Simulation summary

hydroxylated α-Al2O3(0001) surface with 15.3 bridging OH groups per nm², C atom (in a molecule with no bond to the surface; bonded to 2 H and 2 C) of intact adsorbed (2,4-dimethylpentadienyl)(ethylcyclopentadienyl)ruthenium, at a coverage of 0.73/nm² by PBEsol ΔSCF on r2SCAN+rVV10 geometries (remark: not checked against measurements) → core-level C 1s binding-energy shift (relative to C bonded to 2 H and 2 C in gaseous Ru(EtCp)(dmpd)) -0.80 eV
amorphous HfO2 with 6.7 OH per nm², C atom (in a molecule with no bond to the surface; bonded to H and 2 C; one of 2 alike) of intact adsorbed thiophene, coverage 0.84 per nm² by PBEsol ΔSCF on r2SCAN+rVV10 geometries (remark: not checked against measurements; one small patch, and a learned potential made the glass) → core-level C 1s binding-energy shift (relative to C bonded to H and 2 C in gaseous thiophene) -1.09 eV
silanol-terminated SiO2 (α-cristobalite, (101) face) with 4.9 single ≡Si–OH sites per nm², C atom (in C9H16HfN2; bonded to H, 2 C and Hf; one of 5 alike) of the adsorbed product of the step O-Hf(C5H5)(NMe2)2* + H → O-Hf(C5H5)(NMe2)(NMeCH2)* + H2 (earlier: HfCp(NMe2)3 binds at O-H and loses NMe2 as HNMe2), at a coverage of 0.61/nm² by PBEsol ΔSCF on r2SCAN+rVV10 geometries (remark: not checked against measurements; the product may have lower forms) → C 1s binding energy shift relative to C bonded to H, 2 C and Hf in gas-phase HfCp(NMe2)3 0.16 eV
4H-SiC slab with SiO2-covered polar surfaces, C atom (bonded to 3 C at 1.55 to 1.57 Å; 0.5 Å from the defect's centre; 6.6 Å into the 4H-SiC from the interface at the C face (000-1) of 4H-SiC) at a Si vacancy (charge +1; spin moment 1 μB; 6.4 Å into the 4H-SiC from the interface at the C face (000-1) of 4H-SiC) in a stack by HSE06 ΔSCF (remark: atoms' shifts narrowly missed their lab check; one small model of the interface; the mean of any spin-split line; atoms move off their sites) → ΔBE (C 1s, same atom, with defect minus without) 2.67 eV
hydroxylated wurtzite ZnO(10-10) with 3.0 terminal OH, 3.0 bridging OH and 3.0 H2O per nm², C atom (in C2H3O2; bonded to 2 O and C) of reacted acetic acid (split into C2H3O2 (on Zn) and H (on O)), at a coverage of 0.75/nm² by r2SCAN ΔSCF on r2SCAN+rVV10 geometries (remark: not checked against measurements; other products may be lower; less sure, as electrons probably drifted into a level that the hole pulls down) → C 1s binding energy shift relative to C bonded to 2 O and C in gas-phase AcOH -2.04 eV, C 1s final-state shift vs. C with 2 O and one C as nearest neighbors in AcOH vapor -1.89 eV
clean monoclinic ZrO2(-111) slab, C atom (bonded to 2 F and 2 C; one of 4 alike) of intact adsorbed octafluorocyclobutane, at a coverage of 0.75/nm² by HSE06 ΔSCF on r2SCAN+rVV10 geometries (remark: not checked against measurements) → core-level C 1s binding-energy shift (relative to C bonded to 2 F and 2 C in gaseous C4F8) -0.37 eV
TiN(100) (clean surface), C atom (bonded to 3 H and Al; one of 2 alike) of intact adsorbed AlHMe2, at a coverage of 0.86/nm² by PBEsol ΔSCF on r2SCAN+rVV10 geometries (remark: not checked against measurements; the hole is probably overscreened in this small cell) → core-level C 1s binding-energy shift (relative to C bonded to 3 H and Al in gaseous AlHMe2, after adding the adsorbate-free surface's work function) -2.29 eV
β-Si3N4(0001) with 6.0 OH and 6.0 NH per nm², C atom (in C12H33N4Zr; bonded to 3 H and N; C-N 1.44 Å; one of 3 alike) of reacted Zr(NEtMe)4 (turned into C12H33N4Zr (with H from the slab, on O)), coverage 0.67 per nm² by HSE06 ΔSCF on r2SCAN+rVV10 geometries (remark: not checked against measurements; the surface is metastable, as it has a lower form; other products may be lower) → C 1s BE shift relative to the average over 4 C atoms with 3 H and one N neighbor in free Zr(NEtMe)4 molecules -0.06 eV